Computed values

HSE06 run on Sn₃GeO₈ [Immm, no. 71] finished: theoretical band gap = 2.98 eV
r²SCAN run on calcium cobalt arsenide CaCo₆As₄ [P-6m2, no. 187], Rh-for-Co substitution (RhCo) (11-fold site), 1-in-18 replacement finished: density of states within about 0.4 eV of the Fermi level = 0.659 states/eV per atom
PBEsol run on (010)-oriented Tl₄SSe surface [C2/m, no. 12], t_film = 6.5 Å finished: electron affinity = 3.49 eV
r²SCAN run on AgHS [C2/m], neutral H interstitial, 24-atom cell finished: largest shift of a host atom = 0.684 Å